Simulation summary

tetragonal ordered Hf0.5Zr0.5GeO4 [I-4] ((001)-plane biaxial strain: -0.75%) was studied in PBE, where its energy relative to the unstrained cell equals 1.824 meV/atom and its mean in-plane stress, positive in tension equals -3.464 GPa.
Within PBE, rhombohedral Al2BiLaO6 [R32] ((0001)-plane biaxial strain: -1.5%) is found to have an energy relative to the unstrained cell of 6.894 meV/atom and a mean in-plane stress, positive in tension of -6.523 GPa.
A two-dimensional structure of HfSeTe (biaxially strained in plane by +2.4%) was studied in PET-OMAD-S (machine-learned potential), where its energy relative to the unstrained cell equals 8.518 meV/atom and its mean in-plane stress, positive in tension equals 1.332 N/m.
Within CHGNet 0.3.0 (machine-learned potential), tetragonal Mo2N (-1% [001] uniaxial strain) is found to have an energy relative to the unstrained cell of 0.081 meV/atom and a uniaxial stress, positive in tension of -0.333 GPa.
Within PET-OMat-S (machine-learned potential), tetragonal EuLaO8P2 [I-4m2] (+2% (110) biaxial strain, out-of-plane dimension fixed) is found to have an energy relative to the unstrained cell of 8.469 meV/atom and a mean in-plane stress, positive in tension of 4.699 GPa.
Within PBE, trigonal ordered Cd0.5Zn0.5S0.5Se0.5 [P3m1] ((0001)-plane biaxial strain: -2.4%) is found to have an energy relative to the unstrained cell of 9.938 meV/atom and a mean in-plane stress, positive in tension of -2.578 GPa.
A two-dimensional structure of Mo2S6W (biaxially strained in plane by +0.8%) was studied in PBEsol, where its energy relative to the unstrained cell equals 1.741 meV/atom and its mean in-plane stress, positive in tension equals 1.375 N/m.
Within r2SCAN, tetragonal ordered InAs0.5Sb0.5 [P-4m2] ((100)-plane biaxial strain: -2.25%) is found to have an energy relative to the unstrained cell of 9.796 meV/atom and a mean in-plane stress, positive in tension of -2.241 GPa.